Computed values

Within r2SCAN meta-GGA, tetragonal Ca2Ni4CuGe3 (P-4m2) is found to have a L* value of 80, a color coordinate a* of 2, a CIELAB b* of 4 and a metric chroma C*_ab of 4.

tetragonal La2MgPd3Al4 (P-4m2) was studied in r2SCAN meta-GGA, where its nearest-neighbour Pd–Al distance equals 2.52 Å, its nearest-neighbour Mg–Al distance equals 2.70 Å and its nearest-neighbour La–Al distance equals 3.31 Å.

cubic Ta3Co (Pm-3n) was studied in r2SCAN meta-GGA, where its interband contribution to ε_2 at 3 eV equals 16 and its interband contribution to ε_2 at 5 eV equals 8.4.

The 99Ru Mössbauer spectrum of orthorhombic La3Ru2Cu2Ge4 (Immm) was studied in r2SCAN meta-GGA, where its Ru Mössbauer isomer shift with respect to ruthenium metal equals -0.40 mm/s, its eQV_zz(Ru) equals 0.56 mm/s, its ruthenium electric field gradient (V_zz) equals 7.28 ×10²¹ V/m² and its η_Q(Ru) equals 0.07.

Within r2SCAN+rVV10, monoclinic RhSeBr (C2/m) is found to have a hole effective mass m_h* at 2° to the [10−1] axis of 0.83 m₀, an effective mass of holes in the b direction of 1.7 m₀ and a m* of holes at 22° from the normal to (001) of 2.3 m₀.

monoclinic SrMg3Cu (P2_1/m) was studied in r2SCAN meta-GGA, where its Sr 4d partial density of states at the Fermi level per eV per Sr atom equals 0.79 and its Cu 3d partial density of states at the Fermi level per eV per Cu atom equals 0.049.

Within r2SCAN+rVV10, C11H12Cl2N2OS (P-1) is found to have an energy separation ΔE to the next valence band of 0.08 eV.

Within r2SCAN meta-GGA, monoclinic Ca6Mg3In (P2_1/m) is found to have a formation energy per atom of -0.2 eV atom⁻¹.

rhombohedral Na4SrF6 (R-3c) was studied in r2SCAN meta-GGA, where its m_h* (ab plane) equals 4.7 m₀ and its hole effective mass along [001] equals 4.9 m₀.

Within r2SCAN meta-GGA, Ca6PN2Br3 (C2/m) is found to have a conduction-band density-of-states effective mass of 1.5 m₀, a N_c at 300 K of 4.8e+19 per cm³, a ΔE to next CB of 0.34 eV, a hole mass of 12 m₀, a hole density-of-states effective mass of 14 m₀ and a hole effective density of states (Nv) at 300 K of 1.3e+21 per cm³.

Within r2SCAN meta-GGA, hexagonal Ti4AuSbN2 (P-6m2) is found to have a bulk resistivity times mean free path along the axis where the product is largest of 27.4 ×10⁻¹⁶ Ω m² and a transport spin polarization P_t of -4 %.

tetragonal Cs2Mg2BiP (P4mm) was studied in r2SCAN+rVV10, where its E_hull equals 43 meV atom⁻¹, its crystal binding energy relative to isolated atoms equals 2.57 eV atom⁻¹, its calculated density equals 4.70 g/cc and its ΔH_f (incl. SOC) equals -0.676 eV atom⁻¹.